Simulation summary

| formula | space group | method | result |
|---|---|---|---|
| Fe17O18 (iron oxide) | P-1, triclinic | r2SCAN+U shifted to the HSE06 gap | refractive index at 589 nm in a direction 41° from the b axis 1.51; refractive index (589 nm, 27° from c) 2.30; real part of the refractive index at 589 nm with the electric field 31° off the a axis 2.40 |
| TiCoGa | P-62m | r2SCAN | Ti 3d electron count per atom (filled states) 2.9; occupied Ti 3d band center relative to the Fermi level -1.82 eV; Co 3d electron count per atom (filled states) 7.9; occupied Co 3d band center relative to the Fermi level -1.78 eV; Ga 4s electron count per atom (filled states) 1.2; occupied Ga 4s band center relative to the Fermi level -6.96 eV |